When CdZn4S5 (space group R3m) is calculated with Stillinger-Weber (force field), the shear modulus (Hill average) is 29.29 GPa, the Young's modulus (Hill average) is 78.25 GPa, the elastic constant C11 is 121.8 GPa, the elastic constant C12 is 56.11 GPa, the elastic constant C13 is 58.28 GPa and the elastic constant C33 is 126.6 GPa.
When Ta-site vanadium in ordered Ta0.5Nb0.5N (space group P-6m2) (V doping level: 25%) is calculated with TPSS, the density of states within about 0.4 eV of the Fermi level is 0.208 states/eV per atom.